V6IrGa (Pm-3) by r²SCAN+rVV10 => density of states within about 0.4 eV of the Fermi level 0.884 states/eV per atom
ordered Hf0.6Zr0.4S0.4Se1.6 (Cm), 2D slab, 2-layer by DFT (LDA) => electron affinity 5.39 eV
Mn6Ga5Al(0 1 0) surface (Cmmm), film 11.4 angstroms in thickness by DFT-r2SCAN => surface energy 1.22 J/m²
Zr2O (P-3m1), nitrogen atom occupying an oxygen lattice site (N_O), 1 out of 9 by r²SCAN+D3(BJ)-ATM => substitution energy 1.55 eV
Hf3Ir3Co3Al2In (Imm2) by AM05 (remark: doubtful: it includes the strain energy of another functional's geometry) => energy of formation -0.67 eV per atom
YNi2CuGa4(11-20) surface (R-3m), film 8.1 angstroms in thickness by DFT-HSE06 => calculated band gap 0.00 eV
SrAc2S2H4 (I4/mmm) by DFT-HSE06 => calculated band gap 2.24 eV
ordered Mg0.5Cd0.5Se0.5Te0.5(11-20) surface (R3m), film 4.4 angstroms in thickness by DFT-HSE06 => ionization potential 6.41 eV
Mo3Rh5 (Amm2) by OFR2 => density of states within about 0.4 eV of the Fermi level 0.793 states/eV per atom
InSnSb (P3m1), Pb substituting for In, 1 in 9 by DFT-PBEsol (remark: doubtful) => density of states within about 0.4 eV of the Fermi level 0.506 states/eV per atom
HfTa2N (P4/nmm), Sn substituting for Hf, 1 in 8 by r²SCAN+SOC (remark: doubtful: it includes the strain energy of another functional's geometry) => substitution energy 5.30 eV
WRu3 (I4/mmm) by HSE12 => calculated band gap 0.00 eV